When ZrGe (space group Cmcm, No. 63) (at the lattice parameters of ZrSi) is calculated with LDA, the density of states within about 0.2 eV of the Fermi level is 0.279 states/eV per atom and the mean Fermi velocity is 4.753 10⁵ m/s. When Mg<sub>2</sub>Y<sub>3</sub>In (space group P-3m1, No. 164) is calculated with r²SCAN, the density of states within about 0.2 eV of the Fermi level is 0.814 states/eV per atom, the Drude plasma energy (mean over directions) is 2.796 eV, the Drude plasma energy (in the basal plane) is 2.821 eV, the Drude plasma energy (along c) is 2.745 eV, the resistivity times mean free path, ρλ (mean over directions) is 22.07 10⁻¹⁶ Ω m² and the resistivity times mean free path, ρλ (in the basal plane) is 22.43 10⁻¹⁶ Ω m². We ran r²SCAN on NbRuIrCo (space group Pmmm) (at 1.5 GPa) and found that its density of states within about 0.2 eV of the Fermi level is 0.771 states/eV per atom and its mean Fermi velocity is 4.296 10⁵ m/s. When V5Ru (space group Cmmm) (+1.5% biaxial strain in the (100) plane) is calculated with LDA, the density of states within about 0.2 eV of the Fermi level is 0.991 states/eV per atom. When TiPd<sub>4</sub> (space group I4/m, No. 87) (at the lattice parameters of TiCu<sub>4</sub>) is calculated with r²SCAN, the density of states within about 0.2 eV of the Fermi level is 0.816 states/eV per atom, the Drude plasma energy (mean over directions) is 3.135 eV, the Drude plasma energy (in the basal plane) is 3.105 eV, the Drude plasma energy (along c) is 3.195 eV, the resistivity times mean free path, ρλ (mean over directions) is 13.04 10⁻¹⁶ Ω m² and the resistivity times mean free path, ρλ (in the basal plane) is 14.17 10⁻¹⁶ Ω m². We ran MS1 on IrPt (space group P4/nmm, No. 129) and found that its density of states within about 0.2 eV of the Fermi level is 1.008 states/eV per atom and its mean Fermi velocity is 4.919 10⁵ m/s. We ran r²SCAN on Al<sub>3</sub>PN<sub>2</sub> (space group P3m1, No. 156) and found that its density of states within about 0.2 eV of the Fermi level is 0.084 states/eV per atom. When Y<sub>2</sub>CuAgSn (space group Amm2, No. 38) (under 6 GPa pressure) is calculated with HSE06, the density of states within about 0.2 eV of the Fermi level is 0.531 states/eV per atom.